Calculated properties

- tetragonal NbRu2RhAl2 (P4mm, no. 99), point defect Au_Ru (8-fold site), 1 in 8: DFT (LDA) (remark: doubtful: it includes the strain energy of another functional's geometry) substitution energy 0.22 eV